Nb substituting for Sc in ScTa2V [Pmm2] (1 in 8) was studied in PBE (remark: doubtful), where its average DOS within approximately ±0.4 eV of the Fermi level equals 1.447 states/eV per atom and its total spin magnetic moment of the cell equals 12.36 μB.